{"formula": "SrBiO3", "sg": "R-3", "xc": "r2SCAN+U", "calculated minimum direct band gap [eV]": 1.51}